| Compound | Space group | Method | Result |
|---|---|---|---|
| CrCoIr6 | No. 187 | r²SCAN | volume 13.7 Å³ per atom |
| Mg2HfZr2 | No. 139 | r²SCAN | field gradient Vzz (Mg) -0.25 ×10²¹ V/m²; field gradient's asymmetry (Mg) 0.00; quadrupole coupling size (Mg) 1.18 MHz; highest NQR line (Mg) 0.355 MHz; field gradient Vzz (Zr) 1.55 ×10²¹ V/m²; field gradient's asymmetry (Zr) 0.00 |
| KNiInF6 | P-31c | r2SCAN+U | Curie Weiss temperature -0.38 K |
| Ti2TaRu5B2 | No. 127 | r²SCAN | states at Fermi level with spin-orbit coupling 0.37 per eV per atom; cohesive energy with spin-orbit coupling 6.61 eV/atom |
| Cs2Ge2S5 | No. 15 | r2SCAN+rVV10 | elastic constant (C44) 5.8 GPa; elastic constant (C55) 7.0 GPa; elastic constant (C66) 8.0 GPa; elastic constant (C15) -4.0 GPa; elastic constant (C25) -0.4 GPa; elastic constant (C35) -4.9 GPa |
| Ca2IrP2 | C2/m | r²SCAN | bulk modulus 80 GPa |
| Co3PdSb12 | No. 148 | r²SCAN | mean Bader basin volume (Co) 13.8 Å³; mean Bader basin volume (Pd) 19.9 Å³; mean Bader basin volume (Sb) 26.8 Å³ |
| RbPbI2F | No. 123 | HSE06 | calculated least direct gap 2.12 eV; calculated band gap with spin-orbit coupling 1.05 eV; calculated least direct gap with spin-orbit coupling 1.05 eV |
| Rb3AgS2 | No. 72 | r2SCAN+rVV10 | electron density of states mass 0.45 m_e; effective density of conduction states at 300 K 7.7e+18 per cm³; distance to the next conduction band 0.83 eV; hole mass 4.8 m_e; hole density of states mass 5.9 m_e; effective density of valence states at 300 K 3.6e+20 per cm³ |
| CaY2Si2 | P4/mbm | r²SCAN | mean interband ε2 from 800 to 2500 nm 16 |
| Th2CoNi | No. 11 | r²SCAN | states at the Fermi level 0.63 per eV per atom |
| C13H11Cl2N | No. 2 | r2SCAN+rVV10 | hole mass (at 23° from b) 6.5 m_e; hole mass (at 4° from c) 20 m_e; hole mass (at 3° from the normal to the bc plane) 47 m_e |
| K6BrF5 | No. 12 | r2SCAN shifted to the HSE06 gap | onset of direct absorption at 1 per μm 6.64 eV; calculated onset above band gap 0.10 eV; onset of direct absorption at 10 per μm 7.95 eV; direct absorption at 589 nm 0.00 per μm; efficiency of an ideal solar cell 0.5 μm thick by direct absorption 0.0 % |
| TaRu | No. 65 | r²SCAN | permittivity at 633 nm (ε1) 6.8; permittivity at 633 nm (ε2) 26 |
| SrLaAu2 | No. 123 | r²SCAN | formation energy -0.81 eV per atom |
| Y3RhAl3Ge2 | No. 189 | r²SCAN | shear modulus 73.2 GPa; Young's modulus 177 GPa; Poisson ratio 0.21; density 5.60 g/cm³; hydrostatic bulk modulus 99.6 GPa; universal anisotropy index 0.33 |